r2SCAN predicts that Mn2RhHg (space group I4/mmm) has a D_calc of 10.88 g/cm^3, a crystal binding energy relative to isolated atoms of 3.28 eV per atom and a DOS(E_F) of 0.284 per eV per atom.
r2SCAN+rVV10 predicts that ordered Rb0.5Na0.5InTe2 (space group P4/mcc) has a bulk modulus K of 22 GPa.
PBE+U linear response, Monte Carlo predicts that KCoO2 (space group I-42d) (transition: Néel) has an antiferromagnetic ordering temperature T_N from linear-response exchange parameters of 705 K.
r2SCAN+rVV10 predicts that zinc aluminum telluride (space group Pc) has a D_calc of 4.89 g/cm^3, an energy relative to competing phases of 7 meV per atom and a crystal binding energy relative to isolated atoms of 3.29 eV per atom. In experiments on ZnAl2Te4 (phase not stated), the density is 4.95 g/cm³.